Computed values

Zr2As in P4/nmm by DFT (LDA) → density of states within about 0.2 eV of the Fermi level 0.574 states/eV per atom
CaCrO4 in I41/amd, at 2.5 GPa by DFT-PBEsol → change in volume -2.940 %
Sn2TiS2Se4 in P-3m1 by DFT-HSE06 → computed band gap 0.76 eV
ordered Ga0.5Al0.5N in P-4m2, #115, at 5 GPa by DFT-HSE06 → computed smallest direct gap 4.266 eV
Ni3N in P-6m2, #187 by PET-OMat-S (machine-learned potential) (remark: without LO-TO splitting) → top optical phonon 520 cm-1
MgCd6Se6Te in R3m, #160 by DFT-PBEsol → lowest optical phonon at the zone centre (negative if imaginary) 17.82 cm⁻¹
NbWAl in Imma, #74 by DFT-PBEsol → longitudinal speed of sound in a polycrystal 5.573 km/s, transverse speed of sound in a polycrystal 2.919 km/s, elastic Debye temperature 383.5 K
Hf3VN4 in P-6m2, #187, on the lattice of Hf3NbN4 by DFT-PBEsol → density of states within about 0.2 eV of the Fermi level 0.530 states/eV per atom
In2CO in R-3m, #166 by DFT-HSE06 → lowest optical phonon at the zone centre (negative if imaginary) 51.66 cm⁻¹
In4Al2AsSb5 in P3m1, #156 by DFT-PBEsol → lowest optical phonon at the zone centre (negative if imaginary) 24.01 cm⁻¹
ordered FeCo2Al0.5Ga0.5C in I4/mmm, #139 by r2SCAN+rVV10 → energy of formation -0.03 eV/atom
ordered Zr0.5Ti0.5Si in P21/m, #11 by SevenNet-l3i5 (machine-learned potential) → bulk modulus 142 GPa
Na4PdPtSe4 in Cm, #8 by DFT-PBEsol → mean electron mass 0.59 m_e
ordered In0.5Al0.5P0.5Sb0.5 in Pmm2, #25, at 3 GPa by DFT-HSE06 → computed band gap 0.98 eV
EuMn2Sb2 in P-3m1, #164 by DFT-PBEsol (remark: not the ground state; without LO-TO splitting) → top optical phonon 245 cm-1
Pb2HgSn3Se6 in C2/m, #12, -3% uniaxial strain along [010] by PET-MAD-S 1.6 (machine-learned potential) → volume 28.4 Å³/atom
ordered Mg0.25Cd0.75Se0.25S0.25Te0.5 in Pm, #6 by MACE-MPA-0 (machine-learned potential) → volume 31.6 Å³/atom
AuRhIn2 in P4/mmm, #123 by DFT-PBEsol → bulk modulus 137 GPa
BaPtAl6 in P4/mmm, #123 by DFT-HSE06 → density of states within about 0.2 eV of the Fermi level 0.279 states/eV per atom
ordered AgIn0.5Al0.5SSe in P1, #1 by DFT-HSE06 → computed smallest direct gap 1.909 eV
LiLa2CuO2S2 in P-4m2, +0.8% biaxial strain in the (100) plane by DFT-r2SCAN → volume 17.3 Å³/atom
ordered AlP0.6As0.4 in I-4m2, #119 by DFT-r2SCAN → energy of formation -0.70 eV/atom
HfPt2O6 in P-31m, #162 by DFT-PBEsol (remark: doubtful) → mean electron mass 0.79 m_e
BaCaPtO3 in C2/m by MACE-MPA-0 (machine-learned potential) (remark: without LO-TO splitting) → top optical phonon 562 cm-1
MnSeF in P3m1, #156 by HSEsol → computed band gap 0.00 eV
NaHTe in P21/m, #11 by DFT (LDA) → computed band gap 1.74 eV
AcInS2 in P21/m, #11 by DFT-PBEsol → energy of formation -1.50 eV/atom
ordered Hf0.5Ti0.5S2 in C2/c, #15 by DFT (LDA) → computed band gap 0.28 eV
VCo2 in Immm by WC → net moment 0.49 μB/atom
Be2Cd3Te5 in I-4m2, #119 by DFT-PBEsol → hole mass (harmonic mean over directions) 0.223 m_e, shear modulus (Hill average) 19.85 GPa, Young's modulus (Hill average) 52.31 GPa, elastic constant C11 76.84 GPa, elastic constant C12 24.33 GPa
ordered Sn0.5Ge0.5S0.5Se0.5 in R3m, #160, +1.5% biaxial strain in the (0001) plane by DFT-r2SCAN → volume 24.7 Å³/atom
YLuV2O8 in I-4m2, #119 by MS0 → computed smallest direct gap 3.311 eV